DFT results

As2Se3 (C2/m) was studied in HSE06 + spin-orbit coupling, where its hole effective mass along the heaviest direction equals 1.6 m_0, its hole DOS mass mdh equals 2.3 m_0 and its effective density of states at the valence band edge at 300 K equals 8.9e+19 cm⁻³.